IrAgCu2 in P3m1, No. 156 by PET-OMAD-S (machine-learned potential) → elastic constant C44 45.39 GPa, ν_H 0.344, polycrystalline longitudinal sound velocity 4.520 km s⁻¹, transverse elastic wave velocity in the polycrystal 2.202 km s⁻¹, Debye temperature Θ_D from the average sound velocity 309.2 K